When [Ca(C2H4NO2)(OH)(H2O)5] in water (capped trigonal prismatic, singlet, ligand bound by 1 carboxyl O; ligand, in any protonation state: glycinate) is calculated with B3LYP-D4/C-PCM with no outer waters, the internuclear distance between the most positively charged H and the O bonded to it is 0.969 Å, the zero point energy EZP is 523.9 kJ mol⁻¹ and the Ca coordination number is 7.